First-principles data

crystal, space group, system, expt., method, remark, result
MgBeGe₂P₄, I4̄, -, -, DFT (LDA), -, average volume per atom 19.3 Å³ per atom
Ta₂Co, I4/mcm, +1% (110) biaxial strain, "unstrained Ta2Co (C16, I4/mcm): band gap = 0 eV (a metal, no gap)", hybrid DFT (HSE06), -, calculated band gap 0.00 eV
ZnAu2Al, P4/mmm, on the lattice of MgAu2Al, -, r2SCAN+SOC, -, density of electronic states g(E) within roughly 0.2 eV on either side of the Fermi level 0.245 states/eV per atom; avg. Fermi velocity v_F 12.31 10⁵ m/s
Al₃P₂Sb, P3m1, -0.8% uniaxial deformation along [112̄0], -, DFT (PBEsol), -, average volume per atom 23.1 Å³ per atom
CrB-type YSi, Cmcm, -0.8% uniaxial strain along [100], -, PET-OMat-S (machine-learned potential), without LO-TO splitting, top zone-centre optical mode 332 cm^-1
Ca₂IrCuN₂, Pmmm, -, -, hybrid DFT (HSE06), -, Debye characteristic temperature from elastic data 396.3 K
LaGdY2Bi2, C2/m, -, -, HISS, -, calculated band gap 0.00 eV
SrLaAu₂P₂, P3̄m1, -3.6% uniaxial deformation along [112̄0], -, DFT (r2SCAN), -, lowest ω_opt(Γ) (< 0 if imaginary) 63.35 cm^-1
TiSe₂I₂, C2/m, -, -, PET-OMat-S+D3(BJ) (machine-learned potential), -, average volume per atom 28.6 Å³ per atom
nickel carbodiimide, R3̄m, "under biaxial strain of -4.5% in the (0001) plane, other dimensions fixed", -, GW (G0W0 from r2SCAN), -, calculated band gap 2.48 eV
Mg4Mn4Si3Ge, I4mm, +0.5% uniaxial strain along [110], -, rev-vdW-DF2, not the ground state; doubtful: the result may owe much to the strain of another method's geometry, net magnetic moment μ 0.66 μB/atom
CdY₂Ag, P4/mmm, -, -, WC, -, average volume per atom 23.5 Å³ per atom